- Sn4SSeTe2 in P2/m: r2SCAN meta-GGA (remark: doubtful: it includes the strain energy of another functional's geometry) formation energy -0.31 eV/atom
- Ir3HgN in Pm-3m: PET-OMat-S (machine-learned potential) bulk modulus 233 GPa